DFT results

KMoNbO₆ (P4bm) was studied in r2SCAN+rVV10, where its average volume per atom equals 13.6 Å3/atom.
Nb2MnH2 (P-3) (no spin) was studied in r2SCAN+rVV10, where its average volume per atom equals 10.1 Å3/atom.
Within r²SCAN, Au₂BiSi₃ (C2/m) is found to have an average volume per atom of 21.4 Å3/atom.
Within r2SCAN+rVV10, OTe (P2₁) is found to have an average volume per atom of 20.0 Å3/atom.
Within GGA-PBEsol, Co₆La₁₂Sn (Im3̄) is found to have an average volume per atom of 25.7 Å3/atom.
Within r²SCAN, BaI₆Ru (P1̄) is found to have an average volume per atom of 43.5 Å3/atom.
Within r²SCAN, Y2ScBi2Te (P63/mmc) is found to have an average volume per atom of 29.6 Å3/atom.
BiLa₂PtSb (P6̄m2) was studied in r2SCAN+D4, where its average volume per atom equals 30.1 Å3/atom.